r2SCAN+rVV10 gives tetragonal (P42/nmc) HfO2 with Se on 1.56% of the anion sites (stress-free, Hf32O63Se cell) (remark: the tetragonal cell is distorted, and is tetragonal only on average) a crystal density of 10.337 g cm⁻³.

rev-vdW-DF2 gives solid Cr(C6H5F)(CO)3 (C6H5F has SMILES Fc1ccccc1) (molecular crystal, space group P21/c, 4 formula units per primitive cell) a calculated density of 1.781 g cm⁻³, a cell edge length parallel to the unique axis of 10.992 angstrom and a lowest Γ-point optical phonon wavenumber of 23 cm-1.

r2SCAN+rVV10 gives m-phase HfO2 (P21/c) containing barium at 3.12% and molybdenum at 3.12% of all cations (stress-free, one quasi-random Hf30BaMoO64 cell) a crystal density of 9.944 g cm⁻³ and an effective polar phonon frequency of 330 cm-1.

PBEsol predicts that S randomly substituted for Si in nickel monosilicide (Pnma) (6.2 per 100 lattice sites, or 12% of the Si sites) has a crystal density of 6.09 g cm⁻³ and a ΔV/V_0 vs. the defect-free crystal with equal site count (uncertainty ≥ 0.5 percentage points) of 0.6 %.